Simulation summary

LAK on r2SCAN geometries predicts that a Zn atom (bonded to 3 O; 3.97 Å from the defect) at an O vacancy holding one H (charge +1; as H on metal; the missing O was bonded to 2 Ga and 1 Zn; nearest metals Zn at 2.0 Å, Ga at 2.5 Å, Ga at 3.3 Å, In at 3.6 Å and In at 3.7 Å) in amorphous InGaZnO4 of low density (4.75 g/cm³) (remark: such values missed their lab check; a learned potential made the glass; includes a lasting rearrangement of the glass) has a ⁶⁷Zn quadrupole coupling C_Q (eQV_zz/h) of 50.3 MHz.